[GGA-PBEsol] La2YNbO7 (Ama2) (remark: doubtful): electron band mass = 1.79 m_0
[GGA-PBE] TiO2 (P6222): electron band mass = 1.19 m_0; vs expt.: TiO2 (anatase, I41/amd): electron mass = 1 m_e (smallest effective mass, slightly oxygen-deficient)